Calculated properties

r2SCAN predicts that Hf (space group No. 194) (fully relaxed (0001)[21̄1̄0] shear deformation) has a shortest Hf–Hf bond length at peak stress among bonds present in the unstrained crystal of 2.97 angstrom and a d_max(Hf–Hf) at peak stress over the neighbour pairs of the undeformed lattice of 3.41 angstrom.